ZrPtAl (P-62m), ε_[1-100] = -2%, uniaxial; MS-B86bl (remark: doubtful: the average over energy may be far from the value at the Fermi level itself, and can even change the other way); density of states within about 0.2 eV of the Fermi energy: 0.668 states/eV per atom
Zr2MnS4 (Fd-3m), spins ferromagnetic; LDA; density of states within about 0.4 eV of the Fermi energy: 0.602 states/eV per atom; spin polarization around the Fermi energy: -30.74 %; largest single-site spin moment (m_max): 3.622 μ_B